DFT results

| compound | system | theory | remark | result |
|---|---|---|---|---|
| gaseous SnMe2Br | name: bromodimethyltin | ωB97M-V without VV10//ωB97X-D3(BJ) | - | dipole moment 3.10 D |
| Na + Ag system (two neutral atoms in free space) | lowest state identified, negative values mean the silver end is negative | scalar-relativistic r²SCAN | - | dipole moment μ at an interatomic distance of 0.5 Å 0.45 D; dipole moment μ at an interatomic distance of 0.6 Å -0.22 D; dipole moment μ at an interatomic distance of 0.7 Å -0.83 D; dipole moment μ at an interatomic distance of 0.8 Å -0.68 D; dipole moment μ at an interatomic distance of 0.9 Å -0.48 D; dipole moment μ at an interatomic distance of 1 Å -1.68 D |
| gaseous Sc(nPr)Cl2 | - | PBE0-D3(BJ) | - | dipole moment 4.32 D; HOMO level -7.05 eV; calculated E_LUMO − E_HOMO 5.49 eV; ZPE 247.0 kJ/mol; standard molar entropy at 298 K 402 J/(mol K); ω of the strongest IR band (harmonic) 493 cm-1 |
| gaseous Ir(cyclo[C(CHCH3)CHCHCHCH])(cod) | cod: 1,5-cyclooctadiene | ωB97X-D3(BJ) | - | dipole moment 0.73 D |
| Nb + Lu system (two neutral atoms in free space) | lowest state identified, negative values mean the lutetium end is negative | scalar-relativistic r²SCAN | - | dipole moment μ at an interatomic distance of 0.35 Å -2.49 D; dipole moment μ at an interatomic distance of 0.4 Å 0.81 D; dipole moment μ at an interatomic distance of 0.45 Å 3.51 D; dipole moment μ at an interatomic distance of 0.5 Å 1.41 D; dipole moment μ at an interatomic distance of 0.6 Å -0.19 D; dipole moment μ at an interatomic distance of 0.7 Å -0.77 D |
| gaseous PdCp2 | - | PBE0-D3(BJ) | a ground state's spin is unsure | dipole moment 0.00 D; HOMO level -4.70 eV; calculated E_LUMO − E_HOMO 2.85 eV; ZPE 434.3 kJ/mol; standard molar entropy at 298 K 422 J/(mol K); ω of the strongest IR band (harmonic) 771 cm-1 |
| gaseous SnMe3(acac) | name: (acetylacetonato)trimethyltin | ωB97M-V without VV10//ωB97X-D3(BJ) | - | dipole moment 1.72 D |
| an isolated pair of neutral Cl and V atoms | lowest electronic state found, positive if the V end is positive | scalar-relativistic r²SCAN | - | dipole moment μ at an interatomic distance of 1.8 Å 2.08 D; dipole moment μ at an interatomic distance of 2 Å 2.90 D |
| gaseous MoCp2Me | name: bis(cyclopentadienyl)(methyl)molybdenum | ωB97M-V without VV10//ωB97X-D3(BJ) | - | dipole moment 1.56 D |
| gaseous GaF3(py) | name: trifluoro(pyridine)gallium | ωB97M-V without VV10//ωB97X-D3(BJ) | - | dipole moment 9.09 D |
| Ge + I system (two neutral atoms in free space) | lowest state identified, negative values mean the iodine end is negative | scalar-relativistic r²SCAN | - | dipole moment μ at an interatomic distance of 2.2 Å 0.48 D |
| gaseous CNMe | name: methyl isocyanide | ωB97M-V without VV10//ωB97X-D3(BJ) | - | dipole moment 3.84 D; static isotropic electronic polarizability α_iso 4.63 Å³ |